Within r²SCAN+rVV10, interstitial chlorine (Cl_{i}) in CdI2-type hafnium disulfide (remark: the guest may have taken a host atom's site) is found to have a dNN(Cl–Hf) at q = +1 of 2.61 angstrom.